reaction 2 NH2* → NH3* + NH* on Mo/N-terminated β-Mo2N(001) | rev-vdW-DF2 (remark: this method missed its lab check; the barrier may be too low, as DFT didn't follow the whole path) | Ea relative to separately adsorbed reactants: 0.71 eV
Sc-N bond breaking by H3PO4(aq) in ScN modeled as a Sc(OH)2(H2O)-NHSc(OH)2(H2O) cluster, 3 further explicit waters, etchant at 1 mol/L, a path on which the metal first binds the new group | r2SCAN-D4/SMD//B3LYP-D4 (remark: this method missed its lab check; rough, as its top isn't a saddle; the metal has fewer neighbors than in many solids, so may react far more easily than its film; the metal may hold too few waters; ωB97M-V's barriers on metals are below measured ones; forms with a further bridge, which can be much lower, were left out) | free energy of activation ΔG_act (25 °C, max. rise from reactants or any prior minimum): 53.7 kJ mol⁻¹ | log10 of the per-bond transition state theory rate in s⁻¹ at 25 °C in 1 M etchant: 3.4
the gas-phase addition MoO2Br2 + HCHO → Mo(HCOO)(OH)Br2 | PBE0-D3(BJ)//ωB97X-D3(BJ) (remark: not checked against measurements) | H(products) − H(reactants) at 298 K: -58.4 kJ mol⁻¹
cubic diamond (C), substitutional Zr, charge 0, atom: C with 3 C at 1.51 Å and 1 Zr at 2.11 Å, 2.1 Å from the defect | r2SCAN ΔSCF (remark: such values missed their lab check) | change in carbon 1s binding energy from its perfect-crystal value: -2.22 eV | C 1s initial-state CLS vs. defect-free bulk: -2.06 eV | final-state contribution to the C 1s core-level shift relative to the perfect crystal: -0.16 eV
hydroxylated wurtzite ZnO(0001), with 5.6 bridging OH per nm², reaction O-H* + WF6 → O-WF5* + HF (first ligand exchange), 1.08 nm² cell | RPBE//r2SCAN+rVV10 (remark: not checked against measurements; the polar slab has an unscreened field) | energy change on going from the separated reactants to the separated products: -0.56 eV | energy of the separated products relative to the separated reactants, at the best site found: -0.88 eV | ΔE_rxn from the separated reactants to the adsorbed products, prior to desorption: -0.81 eV | energy of desorption of the gaseous product: 0.25 eV
Ru(0001)-(2×2) with 0.25 ML of O in hcp sites, surface Ru atom (bonded to 9 Ru, and to O of the adsorbate; 1.2 Å below the adsorbate-free surface's top heavy atom; one of 2 alike) beside reacted O3 (split into O (on Ru) and O2 (on Ru)), coverage 0.99 per nm² | PBEsol ΔSCF on r2SCAN+rVV10 geometries (remark: other products may be lower) | binding energy of the Ru 3d5/2 photoemission line (zero at the Fermi level, calibrated using one measured line): 279.87 eV | ΔEB(Ru 3d5/2) relative to the substrate line: -0.12 eV
adsorbed CCCC on Si-terminated TaSi2(10-12) | rev-vdW-DF2 (remark: this method missed its lab check) | formation energy with CH4(g) and H2(g) as reference states: 5.59 eV
gas-phase reaction ZnMe(nBu) → ZnHMe + C4H8, C4H8: 1-butene | PBE0-D3(BJ) (remark: not checked against measurements) | ΔH‡ (298 K), one step: 176.9 kJ mol⁻¹ | single-step entropy of activation, ΔS‡, at 298 K and 1 bar: -17 J/(mol K)